Computed values

La₂YCuTe₅ [Cmc2₁]
functional: HSE
calculated electronic band gap: 0.69 eV

KAuZrTe₃ [P2₁/m]
functional: HSE
calculated electronic band gap: 0.41 eV

ScPaS₄ [C2/m]
functional: HSE
calculated electronic band gap: 2.38 eV

POCl₃ [Pnma]
functional: r2SCAN+rVV10
calculated electronic band gap: 5.07 eV